golden rule with model ε(q) on k·p from HSE with spin-orbit coupling, exact exchange interpolated by composition gives InAs at −2% strain a log10 of the direct hole-hole-electron Auger recombination coefficient of -27.82 cm⁶/s.